We ran r2SCAN meta-GGA on Al2Te3 in No. 9 (remark: doubtful) and found that its mean electron mass is 0.40 electron masses.

We ran r2SCAN meta-GGA on GeSi2O6 in C2 (-1% biaxial strain in the (001) plane) and found that its mean electron mass is 0.52 electron masses.

We ran DFT (PBE) on Y3In5N8 in No. 35 and found that its mean electron mass is 0.17 electron masses.

When SnMgGe2N4 in No. 8 is calculated with DFT (PBEsol) (remark: doubtful: the k-points may have missed a band edge, or a crossing of bands), the mean electron mass is 0.57 electron masses.

When W3MoS12 in No. 75 is calculated with r2SCAN meta-GGA, the mean electron mass is 0.79 electron masses.

We ran DFT (PBEsol) on CdHgZn2S4 in No. 156 and found that its mean electron mass is 0.10 electron masses.

We ran DFT (PBEsol) on BaInAlO4 in No. 160 and found that its mean electron mass is 0.32 electron masses.

When HfZrO4 in No. 7 is calculated with SCAN (remark: doubtful), the mean electron mass is 2.19 electron masses.